DFT results

With RPA on RPBE's orbitals, for r2SCAN's lowest face, we obtain for Li2IrAl (#216) a γ_RPA of 1.17 J/m². With RPA on RPBE's orbitals, for r2SCAN's lowest face, we obtain for Dy2RhAl4Si2 (#139) a γ_RPA of 1.29 J/m². Calculations on Ruddlesden-Popper Sr2ZrO4 (I4/mmm) with RPA on RPBE's orbitals, for r2SCAN+rVV10's lowest face yield a γ_RPA of 0.98 J/m². With RPA on RPBE's orbitals, for r2SCAN's lowest face, we obtain for YZrNi8B2 (P6/mmm) a γ_RPA of 2.28 J/m². Calculations on Ir2Pt (P-3m1) with RPA on RPBE's orbitals, for r2SCAN+rVV10's lowest face yield a γ_RPA of 2.24 J/m². With RPA on RPBE's orbitals, for r2SCAN's lowest face, we obtain for Ba2HfO4 (#139) a γ_RPA of 0.67 J/m². With RPA on RPBE's orbitals, for r2SCAN+rVV10's lowest face, we obtain for NaSbTe2 (#166) a γ_RPA of 0.29 J/m². With RPA on RPBE's orbitals, for r2SCAN's lowest face, we obtain for Ca2CuGe (Amm2) a γ_RPA of 0.65 J/m². Calculations on La3SnC (Pm-3m) with RPA on RPBE's orbitals, for r2SCAN+rVV10's lowest face yield a γ_RPA of 0.92 J/m². Calculations on MgZnO2 (#166) with RPA on RPBE's orbitals, for r2SCAN+rVV10's lowest face yield a γ_RPA of 0.92 J/m². Calculations on Ni2TaGa (#225) with RPA on RPBE's orbitals, for r2SCAN's lowest face yield a γ_RPA of 2.31 J/m². Calculations on HfNb2C2 (#166) with RPA on RPBE's orbitals, for r2SCAN+rVV10's lowest face yield a γ_RPA of 2.46 J/m². Calculations on IrB3 (#194) with RPA on RPBE's orbitals, for r2SCAN's lowest face yield a γ_RPA of 1.88 J/m². With RPA on RPBE's orbitals, for r2SCAN's lowest face, we obtain for GaAlP2 (#115) a γ_RPA of 1.10 J/m². With RPA on RPBE's orbitals, for r2SCAN's lowest face, we obtain for SrPo (Fm-3m) a γ_RPA of 0.39 J/m². With RPA on RPBE's orbitals, for r2SCAN's lowest face, we obtain for NbO (#221) a γ_RPA of 1.80 J/m². Calculations on NaCl-type HfC with RPA on RPBE's orbitals, for r2SCAN+rVV10's lowest face yield a γ_RPA of 2.11 J/m². With RPA on RPBE's orbitals, for r2SCAN's lowest face, we obtain for Hf2S (#194) a γ_RPA of 1.63 J/m². With RPA on RPBE's orbitals, for r2SCAN's lowest face, we obtain for Ti2CN (R-3m) a γ_RPA of 1.81 J/m². Calculations on Hf2B3 (R-3m) with RPA on RPBE's orbitals, for r2SCAN+rVV10's lowest face yield a γ_RPA of 2.24 J/m². Calculations on Tm3CdN (#221) with RPA on RPBE's orbitals, for r2SCAN's lowest face yield a γ_RPA of 1.30 J/m². Calculations on zinc blende BePo with RPA on RPBE's orbitals, for r2SCAN's lowest face yield a γ_RPA of 0.48 J/m². Calculations on Hf2CN (#166) with RPA on RPBE's orbitals, for r2SCAN+rVV10's lowest face yield a γ_RPA of 1.98 J/m². With RPA on RPBE's orbitals, for r2SCAN's lowest face, we obtain for Nb2CS MAX phase (P63/mmc) a γ_RPA of 1.34 J/m².